First-principles data

[HSE06] HgRb₂S₄Sn (space group C2, No. 5): calculated least direct gap = 2.98 eV, calculated band gap with spin-orbit coupling = 2.88 eV
[HSE06] ye'elimite (calcium sulfoaluminate) (space group I-43m, No. 217): calculated least direct gap = 6.57 eV
[HSE06] Cs₂Ge₃O₉Ti (space group P6₃/m, No. 176): calculated least direct gap = 5.02 eV, density = 4.75 g/cm³, energy above competing phases = -17 meV/atom
[HSE06] Rb3AuPb4 (space group Pmmn): calculated least direct gap = 0.86 eV, calculated band gap with spin-orbit coupling = 0.72 eV